Relaxed structures from a DFT study of As on Al's site at the As core of the 30° Shockley partial in AlAs (F-43m)

They can include metastable forms and reference structures, such as a clean host or a free molecule. Learned potentials proposed many of the starting structures, and made any amorphous part.

The defect in the dipole's cell (Al287As289, charge -3, net moment 1 μB), relaxed in r2SCAN:
576
Lattice="21.4726 -19.6914 0.9582 20.3661 19.6914 -0.876 0 0 16.0645" pbc="T T T"
As 12.507 9.403 -0.397
Al 14.841 10.218 -0.268
Al 28.773 10.249 -0.296
As 17.204 6.126 -0.229
As 24.187 6.135 -0.179
Al 19.527 6.943 -0.186
Al 26.498 6.954 -0.228
As 19.511 9.404 -0.191
As 26.468 9.406 -0.223
Al 21.832 10.226 -0.177
As 14.872 12.686 -0.234
Al 17.205 13.503 -0.151
Al 24.158 13.513 -0.153
As 21.839 12.684 -0.133
As 17.264 15.964 -0.055
As 24.186 15.967 -0.063
Al 19.596 16.802 -0.023
Al 26.905 -2.86 0.21
Al 13.016 -2.986 0.278
As 31.691 -3.596 0.363
Al 10.749 -6.298 0.491
Al 31.671 -6.084 0.462
As 10.769 -3.901 0.535
As 8.402 -7.01 0.624
Al 6.133 -2.872 0.763
Al 34.046 -2.82 0.826
As 6.127 -0.415 1.015
Al 3.896 0.435 1.026
As 41.228 -0.425 1.085
Al 38.947 0.41 1.141
As 34.211 -0.376 1.232
As 4.222 2.887 1.226
Al 6.607 3.649 1.296
As 6.654 6.127 1.376
Al 34.542 3.75 1.487
As 34.585 6.197 1.529
Al 9.007 6.908 1.513
As 11.408 2.775 1.598
As 32.233 3.024 1.639
Al 11.343 10.254 1.587
Al 13.729 3.632 1.735
As 13.691 6.109 1.674
Al 29.954 7.011 1.666
As 29.941 9.449 1.691
Al 27.72 3.686 1.826
As 20.704 6.131 1.829
As 27.661 6.144 1.774
Al 16.018 6.933 1.766
Al 23.019 6.949 1.828
As 16.015 9.401 1.752
As 22.992 9.404 1.826
Al 18.342 10.22 1.815
Al 25.308 10.224 1.794
As 25.3 12.673 1.838
As 30.081 -0.426 1.913
As 18.449 2.857 1.854
As 25.418 2.861 1.885
Al 20.763 3.673 1.88
As 18.36 12.682 1.859
Al 20.685 13.507 1.884
As 16.313 -0.428 2.003
As 23.258 -0.421 2.026
Al 11.714 0.342 1.98
Al 18.603 0.401 1.999
Al 25.56 0.405 1.995
As 20.728 15.965 1.976
Al 23.05 16.806 1.963
As 9.508 -0.678 2.062
As 18.743 -16.818 2.217
Al 21.062 -15.986 2.181
Al 21.141 -6.149 2.241
As 21.085 -3.692 2.167
Al 16.445 -2.882 2.179
Al 23.397 -2.875 2.169
As 21.139 -13.524 2.25
Al 16.528 -12.691 2.315
Al 23.466 -12.706 2.257
As 16.534 -10.239 2.341
As 23.491 -10.243 2.277
Al 18.847 -9.422 2.286
Al 25.822 -9.434 2.32
As 18.827 -6.966 2.265
As 25.813 -6.97 2.285
Al 14.199 -6.195 2.349
As 14.174 -3.753 2.295
As 28.098 -3.687 2.258
Al 30.42 -2.829 2.298
Al 32.212 0.671 2.303
As 30.494 -10.29 2.445
Al 28.141 -6.148 2.352
Al 11.908 -9.479 2.468
As 11.908 -7.054 2.492
As 32.837 -6.951 2.501
Al 9.587 -3.068 2.523
Al 7.246 -6.196 2.651
Al 35.181 -6.164 2.722
As 7.247 -3.76 2.734
As 35.236 -3.701 2.817
Al 37.591 -2.89 2.921
As 2.755 -0.421 3.006
Al 7.463 0.341 3
As 37.805 -0.435 3.135
Al 0.494 0.421 3.051
Al 35.509 0.37 3.229
As 7.804 2.797 3.304
As 35.657 2.852 3.454
Al 10.19 3.555 3.57
As 10.176 6.057 3.553
Al 33.432 7.009 3.559
As 12.51 9.408 3.619
Al 31.142 3.832 3.68
As 31.102 6.263 3.673
Al 12.502 6.921 3.661
Al 14.843 10.225 3.75
Al 28.781 10.253 3.717
As 14.949 2.849 3.785
As 28.887 2.865 3.823
Al 17.265 3.67 3.848
As 17.211 6.132 3.789
As 24.189 6.137 3.835
Al 19.532 6.946 3.832
Al 26.5 6.964 3.786
As 19.515 9.406 3.825
As 26.472 9.416 3.792
Al 21.836 10.228 3.839
As 14.868 12.694 3.785
As 21.941 2.858 3.901
Al 24.248 3.679 3.884
As 21.844 12.686 3.881
Al 17.203 13.507 3.87
Al 24.164 13.515 3.86
As 24.199 15.969 3.941
As 12.869 -0.448 4.042
As 19.774 -0.417 4.025
As 26.695 -0.417 4.032
Al 15.14 0.392 3.995
Al 22.074 0.402 4.014
Al 28.995 0.387 3.957
As 17.257 15.968 3.972
Al 19.592 16.803 4.001
As 22.203 -16.808 4.182
Al 17.593 -15.998 4.241
Al 24.544 -15.982 4.194
As 17.606 -3.693 4.201
As 24.58 -3.696 4.198
Al 19.906 -2.872 4.163
Al 26.898 -2.865 4.233
As 17.668 -13.534 4.307
As 24.622 -13.518 4.267
Al 19.984 -12.708 4.268
Al 26.969 -12.725 4.33
As 26.997 -10.25 4.339
As 20.004 -10.247 4.29
Al 22.325 -9.428 4.283
As 22.312 -6.969 4.256
Al 24.634 -6.153 4.278
Al 17.659 -6.148 4.273
Al 12.979 -2.9 4.269
Al 15.376 -9.428 4.364
Al 29.334 -9.434 4.43
As 15.357 -6.981 4.357
As 29.344 -6.95 4.382
As 31.704 -3.59 4.374
As 13.066 -10.242 4.474
Al 10.741 -6.226 4.5
Al 31.674 -6.083 4.475
As 10.728 -3.805 4.528
As 8.411 -7 4.636
Al 6.15 -2.873 4.778
Al 34.081 -2.853 4.831
Al 32.278 0.671 4.892
As 6.207 -0.417 4.964
Al 3.953 0.424 4.995
As 41.2 -0.424 5.137
Al 38.91 0.408 5.189
As 4.239 2.882 5.229
As 34.41 -0.446 5.27
Al 6.624 3.641 5.305
As 6.659 6.123 5.381
Al 34.564 3.756 5.486
As 34.594 6.201 5.543
Al 9.007 6.917 5.532
As 11.425 2.801 5.646
Al 11.344 10.258 5.604
As 32.275 3.001 5.659
As 13.701 6.128 5.696
Al 29.951 7.034 5.699
As 29.94 9.473 5.718
As 9.457 -0.566 5.832
Al 13.739 3.655 5.764
Al 27.713 3.697 5.815
As 20.709 6.135 5.847
As 27.661 6.156 5.788
Al 16.028 6.944 5.784
Al 23.025 6.954 5.844
As 16.022 9.41 5.768
As 22.999 9.411 5.843
Al 18.35 10.226 5.831
Al 25.315 10.235 5.811
As 18.458 2.862 5.878
As 25.413 2.866 5.896
Al 20.771 3.676 5.901
As 18.372 12.687 5.873
As 25.311 12.686 5.852
Al 20.697 13.513 5.899
As 16.299 -0.415 6.037
As 23.242 -0.422 6.035
As 30.273 -0.361 5.957
Al 11.642 0.346 6.03
Al 18.597 0.405 6.019
Al 25.533 0.408 6.016
As 20.752 15.972 5.988
Al 23.08 16.813 5.975
As 18.735 -16.819 6.236
Al 21.057 -15.988 6.2
As 21.083 -3.694 6.181
Al 16.424 -2.87 6.198
Al 23.394 -2.876 6.185
As 21.138 -13.525 6.269
Al 16.536 -12.691 6.331
Al 23.465 -12.703 6.276
As 23.493 -10.24 6.294
Al 18.85 -9.421 6.303
Al 25.824 -9.426 6.333
As 18.829 -6.966 6.28
As 25.822 -6.96 6.299
Al 21.141 -6.15 6.257
As 14.13 -3.696 6.296
As 28.123 -3.663 6.269
Al 30.45 -2.793 6.31
As 16.54 -10.241 6.358
Al 14.179 -6.147 6.36
Al 28.151 -6.129 6.363
As 30.494 -10.285 6.458
Al 11.895 -9.422 6.493
As 11.878 -6.98 6.522
As 32.836 -6.948 6.517
Al 9.555 -2.862 6.504
Al 7.257 -6.173 6.663
Al 35.179 -6.162 6.749
As 7.268 -3.739 6.746
As 35.224 -3.699 6.859
Al 37.578 -2.882 6.948
Al 7.554 0.372 6.946
As 2.844 -0.415 7.013
Al 0.561 0.417 7.059
As 37.754 -0.423 7.193
Al 35.459 0.433 7.313
As 7.805 2.831 7.324
As 35.658 2.891 7.481
Al 10.185 3.588 7.594
As 10.176 6.086 7.571
Al 33.428 7.009 7.568
As 12.514 9.418 7.637
Al 31.118 3.769 7.67
As 31.111 6.218 7.678
Al 12.505 6.934 7.683
Al 28.782 10.282 7.737
As 14.951 2.86 7.806
As 28.851 2.89 7.829
As 17.215 6.138 7.808
Al 19.537 6.953 7.849
Al 26.504 6.97 7.805
As 19.521 9.414 7.842
As 26.478 9.426 7.81
Al 14.849 10.227 7.766
As 14.878 12.693 7.799
Al 29.025 0.44 7.908
As 21.952 2.863 7.92
Al 17.269 3.675 7.869
Al 24.259 3.687 7.903
As 24.193 6.144 7.853
Al 21.842 10.236 7.855
As 21.855 12.695 7.899
Al 17.213 13.508 7.883
Al 24.177 13.527 7.878
As 19.798 -0.418 8.025
As 26.726 -0.408 8.019
Al 15.105 0.403 8.03
Al 22.089 0.406 8.029
As 17.276 15.968 7.979
As 24.221 15.983 7.963
Al 19.613 16.803 8.012
As 12.813 -0.418 8.085
As 22.218 -16.81 8.192
Al 24.559 -15.989 8.2
As 17.601 -3.694 8.208
As 24.587 -3.689 8.21
Al 19.903 -2.873 8.174
Al 26.908 -2.858 8.241
Al 17.603 -15.99 8.264
As 17.673 -13.529 8.326
As 24.628 -13.523 8.279
Al 19.988 -12.705 8.286
Al 26.97 -12.719 8.334
As 20.009 -10.244 8.306
As 26.996 -10.246 8.348
Al 22.329 -9.425 8.3
As 22.316 -6.965 8.271
Al 17.656 -6.148 8.283
Al 24.638 -6.149 8.293
Al 12.951 -2.865 8.303
Al 15.371 -9.424 8.37
Al 29.329 -9.42 8.438
As 15.351 -6.976 8.352
As 29.34 -6.942 8.394
As 31.691 -3.595 8.394
As 13.057 -10.234 8.48
Al 10.708 -6.111 8.531
Al 31.671 -6.081 8.492
As 10.657 -3.662 8.553
As 8.408 -6.969 8.658
Al 6.182 -2.869 8.794
Al 34.046 -2.82 8.859
As 6.352 -0.412 8.956
Al 4.062 0.418 9.013
As 41.253 -0.425 9.136
Al 38.964 0.409 9.183
As 4.251 2.884 9.242
As 34.204 -0.376 9.266
Al 6.616 3.68 9.314
As 6.657 6.155 9.39
Al 34.542 3.751 9.516
Al 9.001 6.958 9.54
As 34.587 6.198 9.554
Al 11.347 10.269 9.621
As 11.401 2.82 9.662
As 32.233 3.025 9.67
As 13.7 6.128 9.716
Al 29.957 7.029 9.697
As 29.942 9.472 9.723
Al 13.729 3.651 9.783
As 27.666 6.155 9.806
Al 16.026 6.946 9.802
As 16.023 9.413 9.786
Al 18.351 10.23 9.848
Al 25.319 10.245 9.828
As 30.078 -0.426 9.944
As 18.466 2.866 9.895
As 25.421 2.866 9.917
Al 20.775 3.683 9.915
Al 27.723 3.695 9.858
As 20.714 6.142 9.863
Al 23.028 6.961 9.861
As 23.003 9.418 9.859
As 18.374 12.692 9.891
As 25.319 12.697 9.874
Al 20.701 13.518 9.916
As 16.363 -0.419 10.009
As 23.262 -0.418 10.049
Al 18.637 0.409 10.012
Al 25.563 0.409 10.023
As 20.759 15.977 10.008
Al 23.091 16.818 9.995
Al 11.631 0.377 10.109
As 18.752 -16.818 10.25
Al 21.072 -15.989 10.213
As 21.086 -3.69 10.193
Al 16.42 -2.872 10.205
Al 23.398 -2.873 10.198
As 21.145 -13.527 10.284
Al 16.53 -12.69 10.345
Al 23.472 -12.708 10.291
As 23.494 -10.244 10.31
Al 18.849 -9.42 10.316
Al 25.824 -9.432 10.349
As 18.829 -6.965 10.29
As 25.814 -6.969 10.316
Al 21.142 -6.147 10.271
As 14.131 -3.716 10.296
As 28.098 -3.686 10.29
Al 30.42 -2.829 10.33
Al 32.207 0.673 10.335
As 16.537 -10.238 10.366
Al 14.183 -6.156 10.361
Al 28.142 -6.146 10.383
As 30.492 -10.253 10.467
Al 11.889 -9.401 10.494
As 11.868 -6.953 10.519
As 32.841 -6.94 10.532
Al 7.265 -6.154 10.692
Al 9.582 -2.835 10.66
Al 35.185 -6.158 10.755
As 7.284 -3.717 10.78
As 35.24 -3.696 10.849
Al 37.596 -2.888 10.952
As 2.884 -0.409 11.017
Al 7.531 0.417 11.001
Al 0.585 0.414 11.072
As 9.697 -0.504 11.2
As 37.805 -0.433 11.165
Al 35.508 0.371 11.259
As 7.781 2.876 11.326
As 35.66 2.853 11.483
Al 10.17 3.634 11.614
As 10.162 6.124 11.564
Al 33.43 7.014 11.574
Al 31.141 3.834 11.71
As 31.102 6.266 11.7
Al 12.498 6.938 11.698
As 12.514 9.423 11.652
As 14.963 2.864 11.821
As 17.219 6.145 11.823
Al 26.504 6.971 11.818
As 26.477 9.425 11.825
Al 14.846 10.234 11.783
Al 28.785 10.268 11.752
As 14.873 12.702 11.817
As 21.949 2.862 11.935
As 28.887 2.866 11.854
Al 17.27 3.686 11.883
Al 24.253 3.684 11.917
As 24.194 6.142 11.868
Al 19.539 6.956 11.864
As 19.521 9.416 11.858
Al 21.842 10.237 11.871
As 21.854 12.695 11.916
Al 17.208 13.512 11.901
Al 24.174 13.526 11.897
As 13.059 -0.461 11.979
As 19.796 -0.415 12.046
Al 15.26 0.42 12.02
Al 22.09 0.404 12.042
Al 28.992 0.387 11.989
As 17.265 15.973 12.001
As 24.218 15.983 11.988
Al 19.603 16.806 12.026
As 26.691 -0.418 12.064
As 22.223 -16.811 12.21
Al 24.563 -15.993 12.217
As 17.607 -3.695 12.214
As 24.579 -3.696 12.229
Al 19.907 -2.87 12.186
Al 17.598 -15.997 12.271
As 17.671 -13.533 12.337
As 24.633 -13.525 12.296
Al 19.987 -12.708 12.298
As 20.006 -10.247 12.32
Al 22.327 -9.428 12.314
As 22.312 -6.968 12.287
Al 24.635 -6.154 12.311
Al 17.659 -6.148 12.295
Al 12.978 -2.875 12.317
Al 26.898 -2.866 12.265
Al 26.974 -12.715 12.356
As 26.998 -10.243 12.369
Al 15.376 -9.423 12.382
As 15.356 -6.977 12.359
As 29.345 -6.944 12.416
As 31.704 -3.586 12.406
As 13.064 -10.236 12.471
Al 29.335 -9.425 12.465
Al 31.675 -6.078 12.508
Al 10.73 -6.153 12.574
As 10.696 -3.72 12.648
As 8.416 -6.983 12.677
Al 6.177 -2.864 12.821
Al 34.081 -2.851 12.861
Al 32.273 0.672 12.923
As 6.328 -0.404 13.006
As 41.225 -0.42 13.137
Al 4.043 0.417 13.059
Al 38.927 0.41 13.205
As 34.406 -0.443 13.299
As 4.239 2.883 13.268
Al 6.602 3.678 13.33
As 6.658 6.15 13.416
Al 34.564 3.756 13.51
As 11.366 2.748 13.594
As 34.593 6.202 13.56
Al 9.011 6.927 13.568
Al 11.344 10.262 13.638
As 32.275 3.002 13.688
As 13.69 6.106 13.722
Al 29.95 7.025 13.728
As 29.94 9.462 13.746
Al 13.661 3.619 13.767
Al 27.712 3.693 13.847
As 27.659 6.151 13.819
Al 16.013 6.937 13.814
As 16.018 9.405 13.799
Al 25.312 10.231 13.845
As 18.464 2.862 13.909
As 25.412 2.863 13.929
Al 20.773 3.678 13.933
As 20.71 6.136 13.879
Al 23.025 6.954 13.876
As 22.997 9.409 13.875
Al 18.345 10.223 13.863
As 18.368 12.685 13.904
As 25.307 12.681 13.892
Al 20.693 13.512 13.931
As 30.27 -0.361 13.989
As 11.595 -0.069 14.038
As 20.743 15.97 14.02
Al 23.068 16.812 14.01
As 16.375 -0.429 14.059
As 23.238 -0.423 14.074
Al 18.647 0.407 14.052
Al 25.53 0.405 14.052
Al 21.066 -15.99 14.227
As 21.081 -3.693 14.21
Al 16.447 -2.885 14.223
Al 23.393 -2.877 14.216
As 18.742 -16.818 14.265
As 21.142 -13.526 14.299
Al 23.47 -12.706 14.304
As 23.495 -10.241 14.325
Al 18.848 -9.42 14.331
As 18.826 -6.965 14.306
As 25.822 -6.962 14.334
Al 21.139 -6.149 14.287
As 14.164 -3.733 14.305
As 28.122 -3.665 14.304
Al 30.45 -2.793 14.343
Al 16.534 -12.688 14.358
As 16.537 -10.238 14.381
Al 25.827 -9.429 14.369
Al 14.199 -6.176 14.38
Al 28.152 -6.132 14.401
As 30.495 -10.276 14.496
Al 11.906 -9.465 14.503
As 11.908 -7.038 14.519
As 32.837 -6.945 14.55
Al 7.253 -6.18 14.702
Al 9.576 -2.901 14.748
Al 35.179 -6.16 14.78
As 7.264 -3.745 14.802
As 35.225 -3.697 14.889
Al 37.577 -2.88 14.975
As 2.825 -0.414 15.025
Al 0.546 0.418 15.073
Al 7.359 0.388 15.134
As 37.756 -0.42 15.208
Al 35.46 0.436 15.338
As 7.756 2.839 15.347
As 35.656 2.896 15.51
As 9.51 -0.59 15.631
Al 10.176 3.526 15.552
As 10.168 6.043 15.6
Al 33.433 6.987 15.594
Al 31.117 3.763 15.702
As 31.111 6.209 15.708
Al 12.491 6.913 15.702
As 14.926 2.84 15.81
Al 29.023 0.436 15.942
As 28.85 2.886 15.861
Al 17.246 3.663 15.888
Al 24.255 3.68 15.936
Al 15.166 0.391 16.015
As 21.949 2.858 15.953
As 12.933 -0.553 16.105
As 19.794 -0.42 16.083
As 26.724 -0.41 16.054
Al 22.085 0.402 16.073
As 22.212 -16.809 16.227
Al 24.552 -15.985 16.237
As 17.612 -3.701 16.242
As 24.584 -3.691 16.243
Al 19.911 -2.875 16.209
Al 17.602 -15.988 16.292
As 24.627 -13.521 16.312
Al 19.986 -12.704 16.315
As 20.005 -10.243 16.337
Al 22.326 -9.425 16.33
As 22.312 -6.965 16.303
Al 17.661 -6.154 16.318
Al 24.636 -6.151 16.326
As 17.669 -13.525 16.356
Al 26.972 -12.725 16.379
As 26.997 -10.251 16.389
Al 15.374 -9.435 16.402
As 15.358 -6.987 16.387
As 29.342 -6.95 16.433
As 13.066 -10.264 16.5
Al 29.333 -9.431 16.482
